rev-vdW-DF2 run on HF on the 0.5 ML threefold-O (2×1) precovered Mo(110) surface, associative (non-dissociative) adsorption at 0.89 nm⁻² (remark: at best metastable, as a reacted form is lower in r2SCAN+rVV10) finished: shortest adsorbate–surface F–Mo distance = 2.44 Å
rev-vdW-DF2//r2SCAN+rVV10 run on Nb(110) + 3.3 Cl nm⁻² (terrace), etch step *NbCl2 + *Cl → NbCl3(g) (the Nb is an adatom, and takes Cl from the terrace), 1.23 nm² supercell (remark: not checked against measurements; the open-shell product is less sure) finished: overall activation energy with desorption included, taken as the largest climb from any state to a later one = 5.31 eV
harmonic transition-state theory on rev-vdW-DF2 run on SiCl4(ads) → SiCl3(ads) + Cl(ads) on the Cu(111) surface (remark: this method missed its lab check on barriers) finished: log10 of the rate constant of the forward reaction in s⁻¹ at 200 °C = 4.7, log10 of the rate constant of the forward reaction in s⁻¹ at 300 °C = 6.1, log10 of the rate constant of the forward reaction in s⁻¹ at 400 °C = 7.2, log10 kb (s⁻¹ per site, unit coverages) at 300 °C = -0.4, log10 γ at 300 °C, γ = reaction probability per gas-surface collision = -6.5
DFT (r2SCAN) run on cubic LuB12 (space group Fm-3m) finished: lattice parameter along the a axis = 7.442 Å; vs measured: a = 7.464 Å (UB12 type)
PBEsol at r2SCAN's lattice run on low quartz (SiO2), pair made of boron at the silicon position and sulfur at the oxygen position (B_Si–S_O), charge 0, C1 symmetry, local vibrational mode: the 3rd highest of 4, in a phonon gap (remark: its lab check passed, but had no case like this) finished: wave number within the harmonic approximation = 910 cm⁻¹
rev-vdW-DF2//r2SCAN+rVV10 run on clean W(110) surface, MoCl5 adsorbed on a full inhibitor layer of diethyl sulfide (bound by Et2S → C2H5S* + C2H5*; 2.7 per nm²), less one molecule per cell,, surface cell area 1.48 nm² (remark: not checked against measurements; the inhibitors move aside, over an unknown barrier) finished: molecular adsorption energy (negative if bound) = -5.61 eV
transition-state theory on ωB97M-V//r2SCAN+rVV10 run on a-Si3N4 slab terminated by NH2 (4.3 nm⁻²) and NH (4.3 nm⁻²), reaction N-H* + MoCp2H2 → N-MoH2(C5H5)* + CpH (MoCp2H2 = bis(cyclopentadienyl)dihydridomolybdenum), 10 Pa gas pressure, 1.16 nm² cell (remark: r2SCAN+rVV10 missed its lab check on sticking probabilities; its edge-sharing tetrahedra may be unusually reactive; one patch of a glass that a learned potential made; the slab has a lower form) finished: log10 of the net rate per site in s⁻¹ at 150 °C, for this reaction in the absence of competing ones = -22.2, log10 of the net rate per site in s⁻¹ at 250 °C, for this reaction in the absence of competing ones = -18.3, log10 of the net rate per site in s⁻¹ at 350 °C, for this reaction in the absence of competing ones = -15.6, log10 of the net rate per site in s⁻¹ at 450 °C, for this reaction in the absence of competing ones = -13.6
harmonic transition-state theory on optB88-vdW//rev-vdW-DF2 run on loss of one H atom from adsorbed RuHCl3 to the surface, forming RuCl3* and H*, on Al-terminated RuAl(100) (remark: the same calculation in rev-vdW-DF2 missed its lab check on barriers) finished: log10 of the rate constant of the forward reaction in s⁻¹ at 200 °C = 0.6, log10 of the rate constant of the forward reaction in s⁻¹ at 300 °C = 2.9, log10 of the rate constant of the forward reaction in s⁻¹ at 400 °C = 4.6
ωB97M-V//ωB97X-D3(BJ) run on I-atom loss on electron ionization of gaseous CdI2 (products: CdI⁺ + I + 2 e⁻) (remark: not checked against measurements) finished: 0 K thermochemical threshold energy = 10.91 eV
hybrid DFT (HSE06) run on N substituting for O in a TiN(001)/monoclinic HfO2(010)/TiN(001) stack, 3-fold Hf-coordinated site in m-HfO2, 4.3 Å from the electrode's outermost plane at interface 1, 9.4×10¹³ cm⁻² (remark: one site in one model; includes another atom's leaving its site) finished: number of electrons transferred from the defect to the electrode (Bader) = -0.50, minimum bond length at the N atom (N–Hf bond) = 2.09 Å, Bader charge of the N atom = -1.81 e
rev-vdW-DF2 run on substitutional W at a lattice site 4.5 Å below the stepped Rh(211) surface finished: vertical offset of W above the highest atoms of the clean substrate = -4.54 Å, W displacement from the ideal lattice site = 0.01 Å, shortest W–Rh distance = 2.67 Å, W Bader charge = 1.05 e, largest shift in a host atom's position = 0.05 Å
TASK on r2SCAN geometries run on Sn-doped 3C-SiC (F-43m) with 6.25% of the C sites substituted (3.0×10²¹ cm⁻³), periodic charge-neutral doping, pristine r2SCAN lattice constants, SOC not included (remark: not checked against measurements; the doped cell is a semimetal) finished: theoretical Eg between filled and empty bands (doped supercell, sampled k-points) = 0.001 eV
r2SCAN ΔSCF run on In2O3 (amorphous), O atom (of those within 4 Å) whose 1s level changes most at interstitial H (charge -1) (remark: not checked against measurements; a learned potential made the glass; without the cell's charged background, about 0.2 eV higher per unit of positive charge; some sites include a lasting rearrangement of the glass; most sites probably have a lower form) finished: site-averaged O 1s CLS (16 sites, site BE minus mean O BE in the defect-free film) = -0.32 eV, O 1s chemical shift with respect to the average O 1s binding energy in the defect-free film, lowest of 16 sites = -0.85 eV, ΔBE(O 1s) relative to the O mean in the defect-free film (max of 16 sites) = 0.09 eV, average O 1s binding energy shift of the 6 O atoms coordinated by 3 In, with respect to the O average in the defect-free film = -0.50 eV, average O 1s binding energy shift of the 10 O atoms coordinated by 4 In, with respect to the O average in the defect-free film = -0.21 eV
CCSD(T)//ωB97X-D3(BJ) run on gas-phase addition of H2 to rhodium mono(acetylacetonate) producing RhH2(acac), acac: acetylacetonate (remark: the same calculation in ωB97M-V missed its lab check on transition metals' reaction enthalpies; a ground state's spin is unsure; a species has a lower, rearranged form) finished: ΔrH(298 K) = -103.6 kJ mol⁻¹
HISS + transition-state theory with r2SCAN prefactors run on two H trapped at one O vacancy in amorphous In–Ga–Zn–O with an In:Ga:Zn cation ratio of 5:1:3, averaged across sites (remark: a learned potential made the glass; not checked against measurements) finished: log10 of the hop rate (s⁻¹) for the lowest-barrier H jump between metal atoms, charge state 0, 100 °C = 0.9, log10 of the hop rate (s⁻¹) for the lowest-barrier H jump between metal atoms, charge state 0, 250 °C = 4.5, log10 of the hop rate (s⁻¹) for the lowest-barrier H jump between metal atoms, charge state 0, 400 °C = 6.5
harmonic transition-state theory on rev-vdW-DF2 run on the reaction MoCp(NH)* → Mo(Cp)* + NH* on Mo/N-terminated β-Mo2N(001) (remark: this method missed its lab check on barriers) finished: log10 of the rate constant of the forward reaction in s⁻¹ at 200 °C = 2.5, log10 of the rate constant of the forward reaction in s⁻¹ at 300 °C = 4.4, log10 of the rate constant of the forward reaction in s⁻¹ at 400 °C = 5.8, log10 kb (s⁻¹ per site, unit coverages) at 300 °C = 8.5